First-principles data

formula  space group  case  method  remark  ideal biaxial strength (estimated at r2SCAN's peak strain) [GPa]
CdTe  F-43m  in biaxial tension in (110), equal strains in the plane, free along its normal  HSE06 on r2SCAN geometries  not checked against measurements; in r2SCAN an instability sets in before the peak  6.20